Simulation summary

We ran r2SCAN+rVV10 on polar o-ZrO2 with 6.25% of the cations replaced by Ti ((111) thin film under +1% biaxial strain, one quasirandom Zr30Ti2O64 supercell) (remark: not checked against measurements) and found that its lattice constant a is 5.298 Å, its lattice constant b is 5.056 Å and its lattice constant c is 5.080 Å. When zinc blende Al0.83Sc0.17N doped with 2.08% Y on the cation sites (cell and ions relaxed to zero stress, single Al39Sc8YN48 SQS cell) is calculated with DFT (LDA) (remark: not checked against measurements), the lattice constant a is 4.437 Å. We ran r2SCAN+rVV10 on Y-doped rocksalt Ga0.75Sc0.25N with 8.33% of the cation sites substituted (cell and ions relaxed to zero stress, single Ga32Sc12Y4N48 SQS cell) (remark: not checked against measurements) and found that its lattice constant a is 4.362 Å. We ran DFT (r2SCAN) on boron-doped Al0.67Sc0.33N, hexagonal BN-like polymorph with planarity enforced, 8.33% cation-site doping (Al28Sc16B4N48 SQS supercell, one configuration, coherent with wurtzite (0001) at -2% biaxial strain) (remark: not checked against measurements) and found that its lattice constant a is 3.182 Å and its lattice constant c is 4.799 Å. We ran r2SCAN+rVV10 on zinc blende AlN with Ca on 8.33% of the cation sites and Si on 8.33% of the cation sites (stress-free, one quasi-random Al40Ca4Si4N48 cell) (remark: not checked against measurements) and found that its lattice constant a is 4.416 Å. When wurtzite Al0.67Sc0.33N with Si on 12.5% of the cation sites and compensating vacancies on 4.17% of the cation sites (stress-free, one quasi-random Al24Sc16Si6N48 cell) is calculated with r2SCAN+rVV10 (remark: not checked against measurements), the lattice constant a is 3.243 Å and the lattice constant c is 4.985 Å. We ran DFT (PBEsol) on GaN with dual cation substitution by Ca (12.5%) and Ti (12.5%) in the layered-hexagonal (h-BN-type) phase, layers held planar (cell and ions relaxed to zero stress, single Ga36Ca6Ti6N48 SQS cell) (remark: not checked against measurements) and found that its lattice constant a is 3.418 Å and its lattice constant c is 4.623 Å. When rutile TiO2 with 2 Ti replaced by Al and 1 oxygen vacancy in a supercell of 8 formula units ((101) film held at 50% of the full epitaxial strain for an IrO2 substrate, most favorable configuration found, space group P1, ideal rutile coordinate system) is calculated with DFT (PBEsol) (remark: not checked against measurements), the lattice constant a is 4.573 Å, the lattice constant b is 4.511 Å, the lattice constant c is 2.951 Å, the volume per formula unit is 30.42 Å³ and the largest deviation of a cell angle from 90° is 1.9 degrees. We ran DFT (LDA) on perovskite-type SrTiO3 ((001) epitaxial film at a biaxial misfit strain of -2%, I4cm phase, pseudocubic axes chosen so that a ≤ b) (remark: not checked against measurements) and found that its lattice constant a is 3.777 Å, its lattice constant b is 3.777 Å, its lattice constant c is 3.936 Å, its volume per formula unit is 56.14 Å³ and its mean bond angle at the anions that join octahedra is 168.5 degrees. We ran r2SCAN+rVV10 on the (21-30) 180° domain wall in wurtzite Ga0.935Sc0.065N (IDB* structure, kink-kink separation 2.5 cells, kink-mediated wall motion using the existing kinks, one random occupation of 216 sites) and found that its lattice constant a (of a single domain) is 3.198 Å and its lattice constant c (of a single domain) is 5.188 Å. We ran r2SCAN+rVV10 on Zn0.67Mg0.33O (wurtzite, [V_O] = 6.25% of O sites, uncompensated) (cell and ions relaxed to zero stress, single Zn32Mg16O45 SQS cell) (remark: not checked against measurements) and found that its lattice constant a is 3.209 Å and its lattice constant c is 5.093 Å. We ran DFT (r2SCAN) on half-Heusler MgAuSn (space group F-43m) and found that its lattice constant a is 6.4395 Å. In the lab, MgAuSn (F-43m) shows a = 6.41 Å (filled zinc blende type). We ran DFT (PBEsol) on Ruddlesden-Popper Sr2TiO4 with 1 Sr replaced by Ca per 4 formula units (stress-free, space group Cm, the ideal Ruddlesden-Popper cell's axes a ≤ b) (remark: not checked against measurements) and found that its lattice constant a is 3.868 Å, its lattice constant b is 3.871 Å, its lattice constant c is 12.400 Å, its volume per formula unit is 92.84 Å³, its mean bond angle at the anions that join octahedra is 177.5 degrees and its largest deviation of a cell angle from 90° is 0.1 degrees. When zinc blende GaN co-doped with 8.33% Ca and 4.17% Ta on the cation sites (cell and ions relaxed to zero stress, single Ga42Ca4Ta2N48 SQS cell) is calculated with r2SCAN+rVV10 (remark: not checked against measurements), the lattice constant a is 4.566 Å. When wurtzite AlN with Zn on 4.17% of the cation sites and O on 4.17% of the anion sites (cell and ions relaxed to zero stress, single Al46Zn2N46O2 SQS cell) is calculated with r2SCAN+rVV10 (remark: not checked against measurements), the lattice constant a is 3.108 Å and the lattice constant c is 4.983 Å. When TiO2:Al,F (rutile, 1 Al_Ti + 1 F_O in 8 f.u.) ((110) film, biaxial strain ε = -2%, minimum-energy configuration among those sampled, Cm space group, ideal rutile coordinates with a ≤ b) is calculated with DFT (LDA) (remark: not checked against measurements), the lattice constant a is 4.521 Å, the lattice constant b is 4.521 Å, the lattice constant c is 2.856 Å, the volume per formula unit is 29.16 Å³ and the largest deviation of a cell angle from 90° is 2.6 degrees.